Computed values

- bare Cu(111), Cl atom (bonded to Mo) of intact adsorbed MoCl5, coverage 1.14 per nm²: RPBE ΔSCF on r²SCAN+rVV10 geometries (remark: its lab check passed, but had no case like this; a charge-transfer final state, so the main line may lie higher; may include a change of magnetic state) Cl 2p3/2 binding energy (referenced to the Fermi level, calibrated to one measured line) 197.38 eV
- alpha-alumina (R-3c, rhombohedral), iridium interstitial (Ir_i), total spin moment of 0 μB in the -1 charge state and 1 μB in the -2 charge state: HSE06 + one-dimensional multiphonon theory (remark: the same atoms are lower as another defect; one vibration describes it poorly; such values missed their lab check badly, and real capture can be far faster) direct multiphonon electron capture cross-section at room temperature, charge state -1 6.1e-24 cm², direct multiphonon electron capture cross-section at 450 K, charge state -1 4.8e-21 cm², nonradiative electron capture coefficient at room temperature, direct multiphonon emission, for a center initially in charge state -1 1.1e-16 cm³/s
- rhombohedral indium gallium zinc oxide (R3m, rhombohedral), platinum replacing gallium (PtGa): r²SCAN with HSE06 band edges ZPL position for electron capture by a center of charge +1 1.89 eV, structural relaxation energy after a defect of charge +1 captures an electron 0.99 eV, average phonon energy ⟨ħω⟩ for electron trapping at a defect of charge +1 60 meV, lower limit on the Huang–Rhys factor for electron capture by a center of charge +1 16.6, classical ΔEb for nonradiative electron capture at charge +1 0.21 eV, photoluminescence linewidth at room temperature for recombination of a conduction-band electron with the defect in charge state +1 0.63 eV
- gas-phase dissociative ionization e⁻ + Pd(allyl)(NH2) → Pd(allyl) + NH2⁺ + 2 e⁻: B2GP-PLYP-D3(BJ)//ωB97X-D3(BJ) (remark: not checked against measurements) 0 K thermochemical threshold energy 14.13 eV